Computed values

When Y5S6 (C2/m) (+2.25% shear strain between [010] and [001]) is calculated with DFT (r2SCAN), the ⟨d_NN⟩ is 2.730 Å, the shortest Y–neighbor distance in the first coordination shell is 2.719 Å and the longest Y–neighbour distance in the first coordination sphere is 2.785 Å.

We ran DFT (r2SCAN) on SiGe7 (P-4m2) (+3% uniaxial strain along [001], other dimensions held) and found that its ⟨d_NN⟩ is 2.461 Å, its shortest Ge–neighbor distance in the first coordination shell is 2.439 Å and its longest Ge–neighbour distance in the first coordination sphere is 2.479 Å.

When La₆Al₂NO (Fm3̄m) (-3% biaxial strain in the (110) plane, other dimensions held) is calculated with DFT (r2SCAN), the ⟨d_NN⟩ is 2.665 Å, the shortest O–neighbor distance in the first coordination shell is 2.468 Å and the longest O–neighbour distance in the first coordination sphere is 2.511 Å.

When Mn₃STe₂ (Imm2) (on the lattice of Zn3STe2) is calculated with DFT (r2SCAN), the ⟨d_NN⟩ is 2.450 Å and the average Mn-site bond length (4 nearest neighbors) is 2.551 Å.

We ran DFT (r2SCAN) on Ba₂CuInO₃S (P4/nmm) (+1.5% shear strain between [110] and [001]) and found that its ⟨d_NN⟩ is 2.325 Å, its shortest O–neighbor distance in the first coordination shell is 2.107 Å and its longest O–neighbour distance in the first coordination sphere is 2.123 Å.

When Sr₃Zr₂Se₇ (I4/mmm) (on the lattice of Sr3Ru2Se7) is calculated with DFT (r2SCAN), the ⟨d_NN⟩ is 2.686 Å and the average Zr-site bond length (5 nearest neighbors) is 2.458 Å.

We ran DFT (r2SCAN) on Pb₅ZnSTe₅ (P3m1) (on the lattice of Hg5ZnSTe5) and found that its ⟨d_NN⟩ is 2.821 Å and its average Pb-site bond length (4 nearest neighbors) is 2.915 Å.

When Ge₂H₂Cl₄ (P2₁/c) (on the lattice of Si2H2Cl4) is calculated with r2SCAN+D3(BJ), the ⟨d_NN⟩ is 1.833 Å and the mean distance between the Ge site and its first-shell neighbors is 1.516 Å.

When TiIr₃SiGe (P6̄m2) (on the lattice of TiNi3SiGe) is calculated with DFT (r2SCAN), the ⟨d_NN⟩ is 2.430 Å and the mean distance between the Ir site and its first-shell neighbors is 2.648 Å.

When a sheet of NaC12 is calculated with DFT (r2SCAN), the ⟨d_NN⟩ is 1.523 Å, the thickness t measured between outermost atomic centres is 4.478 Å, the a-axis lattice constant is 4.288 Å and the average Na-site bond length (12 nearest neighbors) is 2.657 Å.

We ran DFT (r2SCAN) on Co₅Al₆ (Immm) (+1.6% uniaxial strain along [100], other dimensions held) and found that its ⟨d_NN⟩ is 2.429 Å, its shortest Al–neighbor distance in the first coordination shell is 2.426 Å and its longest Al–neighbour distance in the first coordination sphere is 2.919 Å.

When Cs4MoS4 (P-43m) (on the lattice of Rb4MoS4) is calculated with DFT-PBEsol, the ⟨d_NN⟩ is 2.781 Å and the average Cs-site bond length (7 nearest neighbors) is 3.425 Å.